Calculated properties

r2SCAN+rVV10 gives a (10-10) slab of ordered MgTe0.8Se0.2 in P3m1, no. 156 a surface energy of 0.44 J/m2.
r2SCAN predicts that a (20-1) slab of Pr3CoC4 in C2/m, no. 12 (spin-paired calculation) has a surface energy of 1.34 J/m2.
r2SCAN predicts that the (310) surface of Nb5Ge3 in I4/mcm has a surface energy of 2.19 J/m2.
r2SCAN gives a (100) slab of ZrTiMo in Imma, no. 74 a surface energy of 2.18 J/m2.
r2SCAN gives the (100) surface of Hf5CrSb2 in I4/mcm a surface energy of 1.30 J/m2.
r2SCAN predicts that a (10-1) slab of Zr13Zn2 in P-1, no. 2 has a surface energy of 1.82 J/m2.
r2SCAN gives the (31-3) surface of Sr4Ti5Si4O22 in C2/m a surface energy of 1.17 J/m2.
r2SCAN predicts that the (02-21) surface of LaWN3 in R3c has a surface energy of 1.46 J/m2.
r2SCAN predicts that a (101) slab of RuSi2 in Cmce, no. 64 has a surface energy of 1.67 J/m2.
r2SCAN+rVV10 gives a (010) slab of Ag2MgSiSe4 in Pc, no. 7 a surface energy of 0.37 J/m2.
r2SCAN gives a (010) slab of Sc3ZrN4 in Cmmm, no. 65 a surface energy of 1.47 J/m2.
r2SCAN gives a (100) slab of PtSi15B8P8 in C2, no. 5 a surface energy of 1.45 J/m2.
In the lab, Ca(OH)2 (P-3m1) shows a mean surface energy of 1.18 J/m² (296 K, total surface energy (enthalpy), heat of solution). r2SCAN predicts that a (10-1) slab of Ca(OH)2-II has a surface energy of 0.52 J/m2.
r2SCAN gives a (010) slab of ordered Cd0.2Zn0.8O in Cc, no. 9 a surface energy of 1.02 J/m2.
r2SCAN predicts that the (301) surface of Mo3B2 in P4/mbm has a surface energy of 3.11 J/m2.
r2SCAN+rVV10 gives a (201) slab of S2O5F2 in P-421c, no. 114 a surface energy of 0.13 J/m2.
r2SCAN+rVV10 predicts that a (114) slab of Te5O4F22 in I41/a, no. 88 has a surface energy of 0.13 J/m2.
r2SCAN gives a (110) slab of Sr5Ga6O14 in Cmc21, no. 36 a surface energy of 1.01 J/m2.
r2SCAN predicts that a (10-13) slab of GdAl2Ge2 in P-3m1, no. 164 has a surface energy of 0.78 J/m2.
r2SCAN+rVV10 gives the (100) surface of ZnInGaSe4 in I-4 a surface energy of 0.64 J/m2.
r2SCAN+rVV10 gives the (0001) surface of LuPt2Cu3 in P6/mmm a surface energy of 1.99 J/m2.
r2SCAN predicts that a (011) slab of Li5Cu2Ni3O10 in P-1, no. 2 has a surface energy of 1.32 J/m2.
r2SCAN predicts that a (100) slab of Lu7Bi8AlO32 in C2, no. 5 (remark: may be polar) has a surface energy of 1.25 J/m2.
r2SCAN+rVV10 gives the (311) surface of K2AgBiCl6 in Fm-3m a surface energy of 0.20 J/m2.